Simulation summary

Q: What does ωB97X-D3(BJ) give for the TS for the homogeneous vapor-phase exchange of ligands that converts IrCl(CO)3 and Si2H6 into IrH(CO)3 and SiH3SiH2Cl (singlet path, step 2 of 2)?
A: The d(Ir–Cl) for the bond broken by the reaction is 2.47 Å, the Mayer bond order of the Ir–Cl bond broken in the reaction is 0.37, the d(Si–H) for the bond broken by the reaction is 3.01 Å, the Mayer bond order of the Si–H bond broken in the reaction is 0.00, the Ir-H bond distance (bond that forms during the reaction) is 1.62 Å and the Ir-H Mayer bond order (bond formed by the reaction) is 0.79.